compound, symmetry, case, method, remark, result
bare TiN(100), -, "reaction [C6H6N]* + Ru(C6H6)(chd) → [C6H6N]Ru(C6H6)* + chd (Ru(C6H6)(chd) = (benzene)(1,3-cyclohexadiene)ruthenium) at a full inhibitor layer of aniline (bound by aniline → C6H6N* + ½ H2; 4.5 per nm²), less one molecule per cell,, 1.78 nm² cell", r²SCAN+rVV10, an unconfirmed saddle; its electronic state is in doubt, "TS bond length of the reacting Ru–N pair 2.21 Å; shortest of 4 reacting Ru–C distances in the TS geometry 2.13 Å; reacting Ru-C distance at the transition state, longest of 4 2.83 Å"
O vacancy near the interface of SiO2 on the polar faces of GaN, -, "4.1 Å into amorphous SiO2 from interface 2 (N face, (000-1), of GaN), site bonded to 2 Si", hybrid DFT (HSE06), one site in one model; this method missed its lab check; includes rebonding, mass-weighted distortion ΔQ (+2/0) 10.6 amu^½ Å
isolated neutral Be–Sb diatomic system, -, "lowest electronic state found, positive when Sb carries the partial positive charge", scalar-relativistic r²SCAN, -, dipole moment μ at an interatomic distance of 0.9 Å 0.68 D; dipole moment μ at an interatomic distance of 1 Å 0.69 D; dipole moment μ at an interatomic distance of 1.1 Å 0.49 D; dipole moment μ at an interatomic distance of 1.2 Å 0.06 D; dipole moment μ at an interatomic distance of 1.3 Å -0.52 D; dipole moment μ at an interatomic distance of 1.4 Å -1.07 D
gas-phase reaction Si(NMe2)3(Me-amd) → Si(NMe2)2(Me-amd) + NMe2, -, "Me-amd: N,N'-dimethylacetamidinato", ωB97M(2)//PBE0-D3(BJ), not checked against measurements, enthalpy of bond dissociation at 298 K 366.6 kJ/mol
rock-salt scandium arsenide, "Fm-3m, #225", at the r2SCAN equilibrium geometry, r²SCAN + SOC + Boltzmann transport with a constant mean free path, the same calculation in r2SCAN missed its lab check; the mean Hall coefficient's sign depends on the scattering that is assumed, "ordinary RH at 295 K (low-field limit, negative if electron-like) -6.77 ×10⁻¹⁰ m³/C"
the reaction chain-C6* → CCCC* + C2* on Si-terminated CoSi2(111), -, chain-C6: a chain of bare carbon atoms, RPBE//rev-vdW-DF2, not checked against measurements; the surface itself rearranges, reaction energy at infinite separation of the adsorbed species 0.30 eV
CH3CHCH2* → CH3CHCH* + H* on Rh(211), -, -, optB88-vdW//rev-vdW-DF2, not checked against measurements, reaction energy at infinite separation of the adsorbed species 0.01 eV
pair of neutral Ge atoms in vacuum, -, "lowest-lying state found, classical elastic scattering, repulsive part of the interaction, vs. relative kinetic energy", scalar-relativistic LDA, not checked against measurements, σm at 100 eV 3.63 Å²; σm at 300 eV 2.33 Å²; σm at 1000 eV 1.32 Å²; σm at 3000 eV 0.677 Å²
single Cu atom on freestanding 1H-phase WSe2 monolayer with two Se vacancies on opposite faces at nearest sites, -, -, r²SCAN+rVV10, not checked against measurements, "ΔE‡ for passage through the sheet, relative to the landing site 2.35 eV"
an O vacancy with added H and F near the interface of amorphous HfO2 on amorphous In3GaZn2O8, -, 0.5 Å into the amorphous In3GaZn2O8 from interface 1, hybrid DFT (HSE06), one site in one model, total spin magnetization in charge state +2 0.00 μ_B
reaction Cu(acac)2* → Cu(acac)* + acac* on Al-terminated θ-CuAl2(001) precovered with 2.7 C2H5 per nm², -, "1.83 nm² cell, acac: acetylacetonate", RPBE//rev-vdW-DF2, the saddle has no imaginary mode on a rigid slab; the surface itself rearranges; the clean surface's value is doubtful; it binds differently on the clean surface, "ΔEa,app (covered − clean), with gas-phase reference states 0.81 eV"
gas-phase BClI fragmenting into BCl and atomic iodine, -, -, r²SCAN-D4//ωB97X-D3(BJ), not checked against measurements, dissociation energy at 0 K 2.33 eV
H3PO4 + Ge(OH)2(GeH3)2 → P(O)(OH)2(OGe(OH)2(GeH3)) + GeH4 in water, -, "un-ionized molecules at 1 M in pure water, without explicit solvation", r²SCAN-D4/SMD//B3LYP-D4, checked against only a few measurements, reaction Gibbs energy ΔrG at 25 °C -32.6 kJ/mol
gas-phase reaction HfCl4 + HOSiH2OSiH2OH → Hf(OSiH2OSiH2OH)Cl3 + HCl, -, path: direct proton transfer from the second OH; second reactant: a molecular model of a pair of neighbouring silanols; surface modeled: silica, transition-state theory with Eckart tunneling on ωB97M-V//ωB97X-D3(BJ), "not checked against measurements; overstated, as the saddle lies below the reactants", log10 of the per-collision reaction probability at 100 °C in the high-pressure limit 0.0; log10 of the per-collision reaction probability at 200 °C in the high-pressure limit -0.2; log10 of the per-collision reaction probability at 300 °C in the high-pressure limit -1.0; log10 of the per-collision reaction probability at 400 °C in the high-pressure limit -1.7
the reaction Ru(C6H6)* + O* → Ru(cyclo[CCHCHCHCHCH])* + OH* on Ru(10-11), -, -, rev-vdW-DF2, this method puts whole depositions too far uphill, reaction energy at infinite separation of the adsorbed species 0.28 eV
gaseous (SiF3)2O, -, name: hexafluorodisiloxane, r²SCAN-D4//ωB97X-D3(BJ), this method's mean absolute error is over its lab check's limit, vertical ionization energy 13.45 eV
β-Si3N4, P63/m, "Ge on N's site, charge 0, spin 1/2, on the N site with 3 Si at a mean 1.73 Å, about C3h symmetry, nucleus: N with 3 Si at 1.76 Å, 2.84 Å from the atom with the most spin, mean of 2 alike", r²SCAN on HSE06 geometries, this charge is never the stable one; in a test radical the isotropic part was over 25% off the all-electron value, isotropic part of the nitrogen-14 hyperfine tensor 24.6 MHz; dipolar hyperfine coupling T of ¹⁴N (A∥ = A_iso + 2T) 4.91 MHz
amorphous In-Ga-Zn oxide (In:Ga:Zn = 1:3:2), -, "O atom (neighbours Ga at 1.87 Å (which has 4 O), Ga at 1.88 Å (4 O), Ga at 2.04 Å (5 O)), defect-free, quenched sample 2", LAK ΔSCF on r²SCAN geometries, not checked against measurements; a learned potential made the glass, O 1s BE shift vs. mean O BE of the defect-free film 0.57 eV
oxygen diffusion from below toward the Pd(111) surface, -, "from the preferred subsurface site in the top 2.15 Å to the preferred adsorption site, at 1.7 O atoms per nm²", rev-vdW-DF2 + harmonic transition-state theory, -, "log₁₀ k (T = 200 °C, k in s⁻¹) 10.1; log₁₀ k (T = 300 °C, k in s⁻¹) 10.6; log₁₀ k (T = 400 °C, k in s⁻¹) 11.0"
layered hexagonal (held flat) Al0.67Sc0.33N with B on 16.7% of the cation sites, -, "clamped to the wurtzite phase's (0001) plane at +3% biaxial strain, one quasi-random Al24Sc16B8N48 cell", DFT-LDA, not checked against measurements, energy above the wurtzite film 156.7 meV per formula unit
gaseous VH4⁺, -, "triplet, rearranged, cation of: vanadium tetrahydride", r²SCAN-D4//ωB97X-D3(BJ), "the singlet is spin-contaminated, so the true gap may differ much", "singlet–triplet splitting ΔEST (singlet minus triplet, no ZPE) 0.34 eV"
perovskite SrTiO3 with 4 Ba for Sr in 8 formula units, -, "one quasi-random cell, (001) film clamped to the lattice of SrVO3, space group P42mc", r²SCAN+rVV10, not checked against measurements; for one orientation of the dopants, "strain energy referenced to the fully relaxed, stress-free cell 103.5 meV per formula unit; mean of the two in-plane principal stresses (tension taken as positive) -8.4 GPa; epitaxial strain (biaxial, positive if tensile) -3.34 %"
clean RuAl(110) surface, -, "N atom (bonded to 2 C and Zr, and to Ru of the surface; one of 2 alike) of intact adsorbed Zr(NMe2)4, coverage 1.00 × 10¹⁴ cm⁻²", r²SCAN+rVV10, -, "interatomic distance between bonded N and C atoms 1.47 Å; interatomic distance between bonded N and Zr atoms 2.18 Å; N–Ru(surf) bond length 2.21 Å; height along the surface normal, measured from the adsorbate-free slab's topmost heavy atom 2.4 Å"
gas-phase reaction Si(CH3)3(N(CH3)2) + Si(OOH)(OSiH3)3 → Si(CH3)3(OOSi(OSiH3)3) + HN(CH3)2, -, second reactant: a molecular model of a hydroperoxide; surface modeled: silica, ωB97X-D3(BJ), -, Si–O internuclear separation for the new bond in the first-listed product 1.70 Å; first-product Mayer bond order for the newly created Si–O bond 0.92; q_Hirshfeld(Si) at the reaction site in the first product 0.44 e; distance between the newly bonded H and N atoms in the second product 1.01 Å; Mayer bond order (MBO) of the newly formed H–N bond in the second product 0.98